Li3RhH6 (space group P21/c) by r²SCAN → crystallographic density D_x 2.74 g/cm3, decomposition energy (negative if stable) 26 meV/atom, E_coh 2.87 eV per atom
Zr2Al (space group Cmmm) by r²SCAN → crystallographic density D_x 5.64 g/cm3, decomposition energy (negative if stable) 41 meV/atom, E_coh 5.35 eV per atom, density of states at the Fermi level 0.94 per eV per atom; vs experiment: Zr2Al (phase not stated): density 5.654 g/cm³ (X-ray density)
Sr4Ti3O10 (space group I4/mmm) by GGA-PBE → crystallographic density D_x 4.95 g/cm3, decomposition energy (negative if stable) 0 meV/atom, E_coh 6.25 eV per atom
ThFeSi (space group P4/nmm) by r²SCAN → crystallographic density D_x 9.12 g/cm3, decomposition energy (negative if stable) 3 meV/atom, E_coh 5.60 eV per atom, density of states at the Fermi level 0.58 per eV per atom